Cd$_{11}$Ga(CN$_{2}$)$_{12}$ (space group C2/m, monoclinic) / B3LYP / theoretical energy gap 0.00 eV